Calculated properties

Formula, System, Functional, Remark, Highest harmonic vibrational frequency of H [cm⁻¹], Q_B(H) [e]
H_O in a-GaZnO (Ga:Zn = 5:1), "charge +1, H coordinated by 2 Ga (1.66 Å, 1.73 Å), nearest-neighbour O of H at 2.72 Å", r2SCAN, a learned potential made the glass; this method's wavenumbers just missed their lab check, 1788, -0.47
an O vacancy holding one H in amorphous Ga-Zn oxide (Ga:Zn = 1:5), "charge -1, with H bonded to Zn at 1.68 Å, Zn at 1.73 Å, and 2.53 Å from the nearest O", r2SCAN, a learned potential made the glass; this method's wavenumbers just missed their lab check, 1355, -0.44
interstitial H in amorphous In-Ga-Zn oxide (In:Ga:Zn = 2:3:1), "charge -1, with H bonded to In at 1.96 Å, In at 2.02 Å, and 2.55 Å from the nearest O", r2SCAN, a learned potential made the glass; this method's wavenumbers just missed their lab check, 1287, -0.49
an O vacancy holding one H in amorphous In-Ga-Zn oxide (In:Ga:Zn = 1:1:2), "charge +1, with H bonded to Ga at 1.60 Å, Ga at 1.82 Å, Zn at 2.24 Å, and 2.47 Å from the nearest O", r2SCAN, a learned potential made the glass; this method's wavenumbers just missed their lab check, 1846, -0.48
interstitial H in amorphous InGaZnO4, "charge -1, with H bonded to Zn at 1.63 Å, Ga at 1.90 Å, and 2.46 Å from the nearest O", r2SCAN, a learned potential made the glass; this method's wavenumbers just missed their lab check, 1528, -0.45
V_O containing one H in amorphous In_3Ga_1Zn_2O_x, "q = +1, H–Zn = 1.68 Å, H–In = 1.84 Å, nearest O at 2.64 Å from H", r2SCAN, a learned potential made the glass; this method's wavenumbers just missed their lab check, 1610, -0.44
O vacancy holding one H in amorphous In-Ga-Sn-Zn oxide (In:Ga:Sn:Zn = 2:1:1:2), "q = +1, H–Zn = 1.79 Å, H–In = 1.93 Å, nearest O at 2.50 Å from H", r2SCAN, a learned potential made the glass; this method's wavenumbers just missed their lab check, 1324, -0.50
interstitial H in amorphous Ga-Zn oxide (Ga:Zn = 1:2), "charge -1, with H bonded to Zn at 1.55 Å, and 2.56 Å from the nearest O", r2SCAN, a learned potential made the glass; this method's wavenumbers just missed their lab check, 1764, -0.38